## AlBeMgCl7 (R3)
r²SCAN+rVV10 results
E_form: -1.8 eV per atom

## Ba3Pt2 (P4/mbm)
r²SCAN results
E_form: -0.7 eV per atom

## Au3ScCl6 (P312)
r²SCAN+rVV10 results
E_form: -1.2 eV per atom

## NaScF4 (sodium scandium tetrafluoride) (P4/nbm)
r²SCAN results
E_form: -3.8 eV per atom

## Zr2TeSe (P-6m2)
optB86b-vdW results
E_form: -1.2 eV per atom

## Li2SiS3 (Cmc21)
HSE results
E_form: -1.2 eV per atom

## Mg(N3)2 (magnesium azide) (P-3m1)
r²SCAN+rVV10 results
E_form: 0.0 eV per atom

## MnLi2Br4 (I-4)
r²SCAN+U results
E_form: -1.5 eV per atom

## RbAsO2 (rubidium metaarsenite) (Pbcm)
r²SCAN+rVV10 results
E_form: -1.7 eV per atom

## GaTc2Ta (Fm-3m)
GGA-PBEsol results
E_form: -0.3 eV per atom

## NaCdBr3 (R3c)
r²SCAN+rVV10 results
E_form: -1.3 eV per atom

## SnGaBa (P3m1)
r²SCAN+rVV10 results
E_form: -0.7 eV per atom

## LiH2PO2 (lithium hypophosphite) (C2/m)
r²SCAN+D4 results
E_form: -1.5 eV per atom

## K3AsI (P63/mmc)
r²SCAN+rVV10 results
E_form: -0.8 eV per atom

## AgCu2Ti6 (I4/mmm)
r²SCAN+rVV10 results
E_form: -0.1 eV per atom

## type-a potassium copper fluoride
r²SCAN+rVV10 results
E_form: -2.4 eV per atom

## Y2Bi2Te3 (R-3m)
r²SCAN+D4 results
E_form: -1.1 eV per atom

## wurtzite-derived Mg2SbN3
r²SCAN+rVV10 results
E_form: -0.5 eV per atom

## SnZn4KAs2 (R-3m)
r²SCAN results
E_form: -0.3 eV per atom

## Pt2CaP2 (I4/mmm)
r²SCAN results
E_form: -0.8 eV per atom

## Cs2Na3C2N7 (Cm)
GGA-PBEsol results
E_form: -0.4 eV per atom

## Nb4Hg2O5 (P4/mmm)
r²SCAN results
E_form: -1.9 eV per atom

## B-tantalum pentoxide
r²SCAN+rVV10 results
E_form: -3.1 eV per atom
experiment: Ta2O5 (phase not stated): formation enthalpy -2062 kJ/mol

## ReVO6 (P1)
r²SCANh results
E_form: -1.9 eV per atom

## RbCaN6Br (Cmmm)
r²SCAN results
E_form: -0.5 eV per atom

## spinel Ti2CuS4
r²SCAN results
E_form: -1.4 eV per atom

## GaS (C2/m)
r²SCAN+D4 results
E_form: -0.7 eV per atom
experiment: GaS (P63/mmc): formation enthalpy -46.4 kcal/mol (298 K, combustion calorimetry)

## NbKB2O6 (Cc)
r²SCAN+rVV10 results
E_form: -2.7 eV per atom

## AlVO4 (aluminum vanadate) (P3121)
r²SCAN results
E_form: -2.8 eV per atom

## RhPtGa2 (P21)
r²SCAN results
E_form: -0.7 eV per atom

## MgLi4N2 (I41/amd)
r²SCAN results
E_form: -0.5 eV per atom

## RbCsAsP2 (Fmmm)
r²SCAN results
E_form: -0.6 eV per atom